First-principles data

crystal, case, functional, remark, ⁷¹Ga quadrupole coupling C_Q (eQV_zz/h) [MHz], electric-field-gradient (EFG) asymmetry η
a-InGaZnO4 (cooling rate 3 K/ps), "Ga atom (bonded to 4 O; 2.65 Å from the defect) at interstitial H (charge -1; as H on metal; nearest metals Ga at 1.7 Å, Zn at 1.9 Å, Ga at 2.4 Å, Ga at 2.6 Å and Ga at 3.2 Å)", r²SCAN, such values missed their lab check; a learned potential made the glass; usually not the lowest form at this charge, 18.3, 0.60